Q: What does HSE06 give for CuTc2O8 (space group P-1)?
A: The calculated bandgap is 3.7 eV.

Task: estimate the r2SCAN result for hexagonal In6Sr3Ba2 (space group No. 187).
Answer: E_f -0.5 eV atom⁻¹

Q: What does r2SCAN give for monoclinic HfLa2O5 (space group No. 15)?
A: The volume per atom is 15 Å³/atom.

Q: What does r2SCAN give for orthorhombic CdPb6TeO10 (space group No. 20)?
A: The number of 6s electrons per lead atom in filled states is 1.7, the occupied Pb 6s band center relative to the valence band maximum is -5.62 eV, the number of 6p electrons per lead atom in filled states is 1.1, the occupied Pb 6p band center relative to the valence band maximum is -2.59 eV, the number of 4d electrons per cadmium atom in filled states is 9.9 and the occupied Cd 4d band center relative to the valence band maximum is -6.68 eV.

Q: What does r2SCAN give for double perovskite NbInCa2O6?
A: The shear modulus is 83.0 GPa, the Young modulus is 213 GPa, the lateral contraction ratio ν is 0.28, the ρ is 5.11 g/cm³, the K is 162 GPa and the universal anisotropy index A^U is 0.06.

Task: estimate the r2SCAN result for trigonal ScAgBaF6 (space group No. 163).
Answer: me* in the ab plane 0.64 mₑ and c-axis electron effective mass 0.71 mₑ

Q: What does r2SCAN give for trigonal Hf5Rb4O12 (space group No. 164)?
A: The effective mass of holes in the a–b plane is 1.6 mₑ.

Q: What does r²SCAN+U give for SrLa2Fe2O7 (space group I4mm)?
A: The bulk/shear modulus ratio is 1.95, the longitudinal speed of sound is 6.58 km/s, the transverse elastic wave velocity vt is 3.63 km/s, the Debye sound velocity vD is 4.05 km/s, the θD is 513 K and the minimum lattice contribution to the thermal conductivity is 1.4 W/(m K).

Q: What does r2SCAN give for monoclinic Bi2OF4 (space group No. 15)?
A: The intralayer electron effective mass is 1.4 mₑ, the electron effective mass mn* (density of states) is 2.4 mₑ, the Nc at 300 K is 9.4e+19 per cm³, the energy difference between the first and second conduction bands is 0.27 eV, the effective hole mass is 3.4 mₑ and the in-plane hole effective mass m*h,∥ is 2.4 mₑ.

Q: What does r2SCAN give for tetragonal MgRb2H2F2 (space group No. 139)?
A: The CBM effective mass is 0.50 mₑ.

Task: estimate the r2SCAN result for orthorhombic RuCoSi (space group No. 62).
Answer: magnetization M 0.0 μB/atom

Q: What does r2SCAN give for Pt2PdAl (space group Fmmm)?
A: The DOS at the Fermi level is 0.52 per eV per atom.